| Compound | Space group | System | Method | Remark | Result |
|---|---|---|---|---|---|
| Ta5Ru6Pt intermetallic | C2/m, monoclinic | - | HSE12 | - | N(E) within ~0.4 eV of EF 0.295 states/eV per atom |
| NbSe4 | P4/mcc | (100) surface, 5.9 Å film | DFT-PBEsol | - | work function Φ 4.4 eV |
| Sc5SiSe3S | Cm, monoclinic | - | DFT-PBEsol | - | bulk elastic modulus 91 GPa |
| MgY2Au | - | (110) film, about 8 Å thick, with Pd for the outermost Au | DFT-HSE06 | - | calculated bandgap energy 0.0 eV |
| ScGaMgO4 (scandium gallium magnesium oxide) | R3m, rhombohedral | substitutional Al impurity at the Mg site, 1 in every 4 substituted | BLYP | - | calculated largest energy gap near the Fermi level 3.003 eV; calculated electronic gap between occupied and empty levels 0.000 eV |
| Cd4Hg3S6Se | R3m | neutral Se-on-S antisite (site 1 of 6), 42-atom cell | DFT-HSE06 | doubtful | calculated largest energy gap near the Fermi level 0.661 eV |
| La2Pd6B | R-3m | (0001) surface, 20.5 Å film | DFT-r2SCAN | - | work function Φ 3.8 eV |
| Na2Cu2ZrS4 (sodium copper zirconium sulfide) | C2/m, monoclinic | (010) surface, 3.7 Å thick film | DFT-r2SCAN | - | conduction band minimum below the vacuum level 2.7 eV |
| ordered Ba0.5Sr1.5Zn | P4mm, tetragonal | - | PET-OMat-S (machine-learned potential) | - | ΔEf -0.1 eV atom⁻¹ |
| Ba4SrMg3Si4 | Pm | - | PBEsol+D3(BJ) | doubtful: the gap is so narrow that the bands may be crossed or inverted | calculated bandgap energy 0.0 eV |
| VPd3 intermetallic | Pm-3m, cubic | (111) surface, 8.9 Å thick film | DFT (LDA) | - | calculated bandgap energy 0.0 eV |
| Rh3Co7 | P-6m2 | - | DFT-r2SCAN | - | N(E) within ~0.4 eV of EF 0.838 states/eV per atom; spin polarization P close to the Fermi level -51.17 %; largest local spin magnetic moment μ_spin 1.953 Bohr magnetons |
| Ba2Sr2Zn intermetallic | I4/mmm, tetragonal | (110) surface, 8.7 Å thick film | DFT-r2SCAN | - | surface energy per unit area 0.4 J/m2 |
| Ba2SnBi2 intermetallic | P4/mbm, tetragonal | neutral Ba vacancy, relative to the pure elements, supercell of 30 atoms | rev-vdW-DF2 | doubtful: it includes the strain energy of another functional's geometry | formation energy E_f 2.6 eV |
| HgTlCl (mercury thallium chloride) | P4/nmm, tetragonal | (100) surface, 8.7 Å thick film | DFT-HSE06 | - | conduction band minimum below the vacuum level 3.4 eV |
| ordered Mg3In0.5Al0.5 | P4/mmm, tetragonal | - | DFT-PBEsol | - | N(E) within ~0.4 eV of EF 0.416 states/eV per atom |